First-principles data

H2 on CO-precovered Ru(0001) (9.8 CO/nm²) (cell cross-section 1.02 nm^2) was studied in optB88-vdW//rev-vdW-DF2 (remark: the same calculation in rev-vdW-DF2 missed its lab check on clean surfaces; it may split as it lands), where its change in E_ads with respect to the pristine surface (positive = less strongly bound) equals 0.12 eV. Within ωB97X-D3(BJ), the gas-phase reaction Al(CH3)3 + SiH(NH2)3 → AlH(CH3)2 + Si(CH3)(NH2)3 (second reactant: a molecular model of a hydride on nitride; surface modeled: silicon nitride) (remark: the pair has a much lower bound form, so the molecule may stay on the site instead) is found to have an entropy of reaction at 298 K and 1 bar of 1.2 J/(mol K) and a ΔZPE_rxn of -1.4 kJ/mol.